Calculated properties

## hydroxylated (0001) surface of α-Al2O3 with a bridging OH density of 15.3 nm⁻², surface O atom (bonded to H and Al, and to Ti of the adsorbate; donating 2 H bonds to O; 0.2 Å above the adsorbate-free surface's top heavy atom) beside intact adsorbed TiF4, at a coverage of 0.73/nm²
r2SCAN on r2SCAN+rVV10 geometries results
Bader charge on O in the ground state: -1.40 e
Q_Bader of O (final state, incl. core-hole charge): -0.89 e

## a-InGaZnO4 cooled at a rate of 270 × 10¹² K/s, O atom (neighbours Ga at 1.85 Å (which has 5 O), Zn at 1.99 Å (3 O), In at 2.10 Å (6 O); 2.76 Å from the defect) at an O vacancy holding one H (charge +1; as H on metal; the missing O was bonded to 2 In and 2 Zn; nearest metals Zn at 1.8 Å, Zn at 1.8 Å, In at 2.6 Å, In at 2.7 Å and Ga at 2.8 Å)
HSE06 on r2SCAN geometries results
remark: such values missed their lab check; a learned potential made the glass
¹⁷O quadrupolar coupling constant C_Q: 2.93 MHz
asymmetry parameter η of the electric field gradient tensor: 0.77

## gas-phase electron-impact dissociative ionization TeF4 + e⁻ → F⁺ + TeF3 + 2e⁻
PBE0-D3(BJ)//ωB97X-D3(BJ) results
remark: not checked against measurements
0 K thermochemical threshold energy: 21.65 eV

## clean RuAl(110) surface, C atom (in C12H13Ru; bonded to 2 C and Ru, and to Ru of the surface) of reacted (benzene)(1,3-cyclohexadiene)ruthenium (split into C12H13Ru (on Al and Ru) and H (on Ru)), at a coverage of 1.00/nm²
PBEsol ΔSCF on r2SCAN+rVV10 geometries results
remark: its lab check passed, but had no case like this; other products may be lower
C 1s binding energy (referenced to the Fermi level, calibrated to one measured line): 284.38 eV

## iridium deposition via IrH(CO)4(g) + 2 O2(g) → Ir(s) + 4 CO2(g) + 1/2 H2(g)
rev-vdW-DF2 results
remark: this method missed its lab check, putting depositions too far uphill
E_elec(products) − E_elec(reactants): -10.18 eV
Gibbs reaction energy at 200 °C, all gases at 1 bar each: -10.60 eV
Gibbs reaction energy at 300 °C, all gases at 1 bar each: -10.70 eV
Gibbs reaction energy at 400 °C, all gases at 1 bar each: -10.81 eV

## 5-layer stack of WS2 in AbA BcB CaC AbA BaB stacking, site order: bottom to top, uppercase = anion
r2SCAN+rVV10 results
remark: not checked against measurements
energy of the conduction band bottom at K with the top-side vacuum level set to zero: -4.153 eV
fraction of the CBM state localized on layer 1 from the bottom: 100 %
fraction of the CBM state localized on layer 2 from the bottom: 0.00 %
fraction of the CBM state localized on layer 3 from the bottom: 0.00 %
fraction of the CBM state localized on layer 4 from the bottom: 0.00 %
fraction of the CBM state localized on layer 5 from the bottom: 0.00 %

## m-hafnia, substitutional Au on the Hf site (AuHf), charge state -1
r2SCAN results
remark: such values missed their lab check
oxygen 1s initial-state core-level shift (CLS) in binding energy with respect to the pristine crystal, for the one atom with the highest value among 3 inequivalent types 3.0 Å from the center of the defect: -0.08 eV
initial-state chemical shift of the oxygen 1s binding energy for one atom 3.1 Å from the centre of the defect, referenced to the perfect lattice: -0.12 eV

## amorphous SiO2 with a surface Si-CH3 density of 4.1 nm⁻², F atom (bonded to Si of the surface) of reacted XeF2 (split into Xe (with no bond to the surface), CH3F (with CH3 from the slab, with no bond to the surface) and F (on Si)), at a coverage of 0.69/nm²
PBEsol ΔSCF on r2SCAN+rVV10 geometries results
remark: not checked against measurements; one small patch, and a learned potential made the glass; other products may be lower
F 1s binding energy minus that of F bonded to Xe in gaseous XeF2: 0.08 eV

## Hf-doped rutile TiO2 (1 Hf replacing Ti in 8 formula units), monodomain P-1 phase in a (101) film epitaxially constrained to the IrO2 lattice, referred to ideal rutile axes, fixed strain, T = 0 K
r2SCAN+rVV10 with PBEsol's Born charges and ε∞ results
remark: this method missed its lab check; for one orientation of the dopants; undoped rutile TiO2 comes out much too soft
average static dielectric constant: 218
static dielectric constant ε_s normal to the film plane: 346
static relative permittivity along the a axis: 236
static dielectric constant along b: 152
c-axis static dielectric constant: 266

## gas-phase abstraction Ni(EtCp)2 + OH → Ni(cyclo[C(CHCH3)CHCHCHCH])(EtCp) + H2O
transition-state theory with Eckart tunneling on ωB97M-V//ωB97X-D3(BJ) results
remark: not checked against measurements; overstated, as the saddle lies below the reactants
log10 of the per-collision reaction probability at 100 °C in the high-pressure limit: -4.7
log10 of the per-collision reaction probability at 200 °C in the high-pressure limit: -4.8
log10 of the per-collision reaction probability at 300 °C in the high-pressure limit: -4.8
log10 of the per-collision reaction probability at 400 °C in the high-pressure limit: -4.8

## Si(100)-(2×1) with every dimer capped by one OH and one H, the OH groups aligned on one side of the row, F atom (in F4S, which has no bond to the surface; bonded to S; one of 2 alike) of reacted SF6 (split into F4S (with no bond to the surface) and 2 × F (on Si)), at a coverage of 0.85/nm²
r2SCAN ΔSCF on r2SCAN+rVV10 geometries results
remark: its lab check passed, but had no case like this; other products may be lower; less sure, as electrons probably drifted into a level that the hole pulls down
F 1s core ionization energy (relative to the vacuum level of the surface with no adsorbate, calibrated using one experimental peak): 692.73 eV

## clean TiN(100) surface, reaction Et2S → C4H9S* + H* (by C-H scission, on the surface's metal atoms; Et2S = diethyl sulfide), 1.16 nm² supercell, gas pressure 10 Pa
transition-state theory on optB88-vdW//r2SCAN+rVV10 results
remark: r2SCAN+rVV10 missed its lab check on sticking probabilities; with estimated vibrations
log10(k/s⁻¹) from the adsorbed state at 250 °C: -0.6